1. Al5N2PAs2 in R3m: HSEsol atomic volume 17 A^3/atom
2. LaCu in R-3m: rev-vdW-DF2 atomic volume 25 A^3/atom
3. rhombohedral Al2Zn3S5Se in R3, #146, -0.5% isotropic strain within the (0001) plane: MACE-MPA-0 (machine-learned potential) atomic volume 22 A^3/atom
4. BeMg4Se5 in I-4: PBEsol atomic volume 24 A^3/atom
5. In6NP4As in R3, +1% biaxial strain in the (0001) plane: LDA atomic volume 24 A^3/atom
6. MoSi2-type AlCr2, +2% axial strain in the [100] direction: HSE12 atomic volume 12 A^3/atom
7. Sc3InN4 in P4/mmm, +0.5% uniaxial strain along [001]: PBEsol atomic volume 12 A^3/atom
8. SrBiBS4 in C2/m, -2.4% biaxial strain in the (100) plane: MACE-MPA-0 (machine-learned potential) atomic volume 23 A^3/atom
9. monoclinic Ir6TiHfSc4 in C2/m, #12, +0.5% isotropic strain within the (100) plane: r²SCAN atomic volume 17 A^3/atom
10. Nb2Ta in C2/m, +1.5% uniaxial strain along [100]: r²SCAN atomic volume 18 A^3/atom
11. AsF3 in Ama2: r2SCAN+D3(BJ) atomic volume 17 A^3/atom
12. trigonal Ga2NbTi3N2 in P3m1, #156: HISS atomic volume 13 A^3/atom